First-principles data

With PET-MAD-S 1.6 (machine-learned potential), we obtain for SnGeTe2 (space group Pm) (remark: doubtful: it includes the strain energy of another functional's geometry) an E_mix (ref. GeTe and SnTe, both P3m1) of 7.972 meV per atom.
Calculations on SnGe3Te4 (space group P3m1) with HSE06 (remark: doubtful: it includes the strain energy of another functional's geometry) yield an E_mix (ref. GeTe and SnTe, both P3m1) of 6.133 meV per atom.